DFT results

formula	case	functional	remark	e33 [C m⁻²]	e31 [C m⁻²]	e15 [C m⁻²]	e31,f piezoelectric coefficient of a substrate-clamped film [C m⁻²]
In-Gd co-doped wurtzite AlN with 16.7% In and 16.7% Gd on the cation sites	fully relaxed, single Al₃₂In₈Gd₈N₄₈ SQS, single domain	DFT-LDA	not checked against measurements	1.62	-0.66	-0.45	-1.34
wurtzite GaN with Sr on 12.5% of the cation sites and Sn on 12.5% of the cation sites	stress-free, one quasi-random Ga36Sr6Sn6N48 cell, single domain	DFT-LDA	not checked against measurements; the gap is narrow, which makes responses unsure	0.83	-0.46	-0.33	-0.75